With r2SCAN with spin-orbit coupling, we obtain for PdMgTe (space group F4̄3m, no. 216) an E_inv (r2SCAN, negative for inverted bands) of -1.38 eV.
Calculations on Ta15CrC16 (space group Im-3m) (double counting: fixed, bands: pbesol, kelvin: 600) with PBEsol+DMFT at 600 K with a fixed double counting yield a smaller of the magnetic-ion shares of the valence and conduction band edge states in DMFT, taken as 0 when no gap exists or a wide band sets it of 0.00 %.
With DFT-r2SCAN, we obtain for ordered Ba₀.₄Ca₀.₆O (space group R3̄m, no. 166) an enthalpy of formation of -2.97 eV atom⁻¹.
With r2SCAN+U, we obtain for Ti₂HfO₅ (space group C2/m, no. 12) a net magnetic moment μ of 0.00 μ_B/atom.
Calculations on Fe₂Ni₄O₁₁ (space group R3m, no. 160) with r2SCAN+U yield a bulk modulus B0 of 154 GPa.
Calculations on BaB5O7N (space group P21) with r2SCAN, from the elastic constants yield a polycrystalline P-wave velocity VP of 9.30 km s⁻¹, a shear-wave speed in the polycrystal of 5.77 km s⁻¹ and an elastic Debye temperature of 931 K.
With derived from G0W0@HSE06, we obtain for tetragonal scheelite BiVO4 (space group I41/a) a G₀W₀ quasiparticle gap opening relative to HSE06 of 0.37 eV.
With r2SCAN+rVV10, we obtain for Sc₂S₅ (space group P1̄, no. 2) a crystal density of 2.69 g/cc, an energy relative to competing phases of 43 meV/atom, a cohesive energy of 4.94 eV atom⁻¹ and a DOS(EF) of 0.04 per eV per atom.
Calculations on the (110) surface of Mn22GaB6 (space group Imm2) with DFT-r2SCAN yield a specific surface energy of 1.82 J/m2.
Calculations on Zr2Mn5Sn3 (space group I4/mmm) with DFT-r2SCAN yield a volume per atom of 18.9 Å^3/atom.
With r2SCAN+rVV10, we obtain for SnBiCaNaTe₄ (space group Pmmm, no. 47) a volume per atom of 31.4 Å^3/atom.
Calculations on the (10-1) surface of CuNiO2 (space group C2/m) with DFT-r2SCAN yield a specific surface energy of 0.79 J/m2.
With r2SCAN+U, we obtain for IrGaFe₂O₆ (space group R3, no. 146) a largest local moment of 3.92 μB, a volume magnetization μ0M of 0.00 T and an energy of the lowest non-ferromagnetic order relative to the ferromagnetic state of -113.1 meV per magnetic atom.
Calculations on B₂S₃ (boron trisulfide) (space group Cm, no. 8) with DFT-r2SCAN yield a net magnetic moment μ of 0.00 μ_B/atom.
With r2SCAN+rVV10, we obtain for CdHgTeSe (space group R3m, no. 160) a bulk modulus B0 of 48 GPa.
With revTPSS, we obtain for Hf₃GeC₂ (space group P6₃/mmc, no. 194) a volume per atom of 14.6 Å^3/atom.